formula	theory	remark	result
cubic NdZn(100) on tetragonal Zr3GeO8(001)	r2SCAN+rVV10 with HSE06 band edges	this method failed a lab check: a barrier's change between two metals on one substrate; 4f levels left out	electron barrier 0.562 eV; hole barrier 5.15 eV
Pm-3m LuPd(110) on C2/m Lu2Si2O7(010), fit 4	r2SCAN+rVV10 with HSE06 band edges	this method failed a lab check: a barrier's change between two metals on one substrate	electron barrier 1.81 eV; hole barrier 4.91 eV
film of cubic ScAuSn(110) on TiO2(110) (P4_2/mnm)	r2SCAN+rVV10	-	work of separation 1.72 J/m²; shortest distance across 1.94 Å; interface dipole -0.650 eV
F-43m CuBr(110) on I-42d CuInS2(110)	r2SCAN+rVV10 with HSE06 band edges	-	valence offset (film less substrate) -0.488 eV; conduction offset (film less substrate) 0.510 eV
film of orthorhombic Nb3B4(001) on cubic Al(111), fit 3	r2SCAN+rVV10	-	work of separation 3.58 J/m²; shortest distance across 2.51 Å; contact potential -0.0224 eV
cubic LiI(100)/cubic ScNiSb(100)	r2SCAN+rVV10 with HSE06 band edges	-	valence offset (film less substrate) -3.25 eV; conduction offset (film less substrate) 1.35 eV
hexagonal Ru(0001) on tetragonal Ba4As2O(110)	r2SCAN+rVV10 with HSE06 band edges	this method failed a lab check: a barrier's change between two metals on one substrate	electron barrier 0.790 eV; hole barrier 0.342 eV
film of monoclinic LaNbO4(010) on HfO2(210) (Pca2_1)	r2SCAN+rVV10	-	work of separation 1.92 J/m²; shortest distance across 2.14 Å; interface dipole -0.0671 eV